First-principles data

According to r2SCAN+rVV10, monoclinic TbPr₂Tl₃S₆ (C2/m) has a number of 6s electrons per thallium atom in filled states of 1.9, a band center ε_6s − E_VBM of occupied Tl states of -4.49 eV, a number of 6p electrons per thallium atom in filled states of 0.9, a number of 5d electrons per praseodymium atom in filled states of 1.8, a number of 5d electrons per terbium atom in filled states of 1.8 and a number of 3p electrons per sulfur atom in filled states of 4.7.
According to r2SCAN meta-GGA, cubic Zn₄TiY (F-43m) has a number of 4d electrons per yttrium atom in filled states of 2.9, an occupied Y 4d band centre relative to E_F of -1.81 eV, a number of 3d electrons per titanium atom in filled states of 3.0, an occupied Ti 3d band centre relative to E_F of -0.77 eV, a number of 3d electrons per zinc atom in filled states of 10 and an occupied Zn 3d band centre relative to E_F of -7.32 eV.
According to r2SCAN meta-GGA, monoclinic In₂Mg₃Sr (C2/m) has a number of 5s electrons per indium atom in filled states of 1.6, an occupied In 5s band centre relative to E_F of -5.53 eV, a number of 5p electrons per indium atom in filled states of 3.5 and an occupied In 5p band centre relative to E_F of -1.72 eV.
According to r2SCAN meta-GGA, NaInSe2 (R-3m) has a number of 5s electrons per indium atom in filled states of 1.0, a band center ε_5s − E_VBM of occupied In states of -5.32 eV, a number of 5p electrons per indium atom in filled states of 1.6, a number of 4p electrons per selenium atom in filled states of 4.8 and a band center ε_4p − E_VBM of occupied Se states of -1.69 eV.